beta2-Na2ThF6, (01-11) surface plane, top layer half a plane of F, then F and F by DFT-r2SCAN => E_surf 0.56 J/m²
Ca3 Sn2 Sr1 (Pmc2_1), (001) surface plane, top layer Ca, then Ca and Sn, from the bulk band edges by DFT-r2SCAN => electron affinity χ 2.13 eV
Fe2 K4 O5 (P2_1/c), (010) surface plane, top layer O, then O and KFe by r²SCAN+U => calculated surface gap 1.17 eV
tellurite (tellurium dioxide) by r²SCAN+rVV10 => heat of formation -1.11 eV/atom; vs lab value: formation enthalpy = -77.1 kcal/mol (tellurite)
double perovskite Sr2CaWO6 (P2_1/c), neutral vacant strontium site, Sr-rich limit by DFT-r2SCAN => E_f 9.38 eV
Zn3In2Se6 (R3), In vacancy, site 3a at 0 0 0.5 by r²SCAN+rVV10 with HSE06 band edges (remark: further charges may be stable) => (2−/3−) triple acceptor level above the valence band 1.69 eV, (2−/3−) triple acceptor level below the conduction band 0.19 eV
Be1 Se4 Zn3 (I-42m), (102) surface plane, top layer Se, then Zn3BeSe2 by DFT-r2SCAN => outward relaxation of surface Se atoms relative to the slab center 0.14 Å
scheelite calcium tungsten oxide, lithium at the calcium position, under the most favorable growth conditions for the defect by r²SCAN with HSE06 band edges => formation energy in the +1 charge state with the Fermi level at the valence band maximum 2.06 eV, formation energy in the 0 charge state with the Fermi level at the valence band maximum 2.50 eV, formation energy in the -1 charge state with the Fermi level at the valence band maximum 3.50 eV
Ba3 Ca2 N6 Si2 (C2/c), vacant silicon site by r²SCAN with HSE06 band edges => (2−/4−) transition level above the valence band 2.14 eV, (2−/4−) transition level below the conduction band 0.49 eV
ZrOsAs (P-62m), (10-10) surface, ending in Os over ZrOsAs by DFT-r2SCAN => work function 4.68 eV
Sr2Zn2O2SeS (P3m1), Li on Zn's site, site 1c at 2/3 1/3 0.26 by r²SCAN with HSE06 band edges (remark: further charges may be stable) => luminescence band width at 300 K for capture of an electron by the defect with charge 0 0.48 eV
Hf1 Nb1 O4 (I4_1md), (100) surface plane, top layer O, then HfNbO2 by DFT-r2SCAN => E_surf 0.91 J/m²
c-indium sesquioxide, gallium at the indium position complexed with the oxygen self-interstitial by DFT-r2SCAN => (2+/1+) double donor level above the valence band -0.24 eV, (1+/0) donor level above the valence band 0.41 eV
silicon arsenide (C2/m) by DFT-HSE06 => calculated E_g (1L) 2.40 eV
Cd1 Mg1 Te2 (Pmn2_1), (010) surface plane, top layer MgTe, then MgTe, from the bulk band edges by DFT-HSE06 => electron affinity χ 3.72 eV
Mg5 S4 Se1 (I4/mmm), nitrogen at the sulfur position, 4e site (0, 0, 0.3) by r²SCAN with HSE06 band edges => no-phonon line energy for electron trapping by the defect in charge state 0 2.82 eV, lattice relaxation energy for electron capture by the 0 charge state 1.13 eV, average vibrational quantum for electron capture by a centre of charge 0 34 meV, lower bound on the electron–phonon coupling strength (Huang–Rhys S) for electron capture at defect charge 0 33.1, classical CC-diagram barrier to nonradiative electron trapping by a defect of charge 0 0.64 eV, photoluminescence peak energy for radiative recombination of a conduction-band electron with the defect in charge state 0 1.70 eV